First-principles data

a-InGaZnO4 (cooling rate 270 K/ps), O atom (bonded to 2 Ga and 1 Zn; 2.58 Å from the defect) at an O vacancy (charge +2; the missing O was bonded to 2 In, 1 Ga and 1 Zn; nearest metals In at 2.3 Å, Zn at 2.5 Å, In at 3.0 Å, Ga at 3.3 Å and Ga at 3.4 Å) | r2SCAN meta-GGA (remark: such values missed their lab check; a learned potential made the glass; includes a lasting rearrangement of the glass) | ¹⁷O QCC (C_Q): 5.39 MHz | quadrupole asymmetry parameter η: 0.21